Formula	Symmetry	Case	Method	Remark	Result
LaYAl₂O₆	R32	-0.5% (0001) biaxial strain	PBE	doubtful	hole mass (harmonic mean over directions) 1.683 m_e
GeTiO3	R-3	-3% biaxial strain in the (0001) plane	rev-vdW-DF2	-	hole mass (harmonic mean over directions) 0.575 m_e; energy relative to the unstrained cell 20.98 meV/atom; mean in-plane stress, positive in tension -7.927 GPa
CaPbTe2	P4/mmm	-	PBE	doubtful	hole mass (harmonic mean over directions) 0.145 m_e
ZrSiN₂O	Cc	-	PBE	doubtful	hole mass (harmonic mean over directions) 1.893 m_e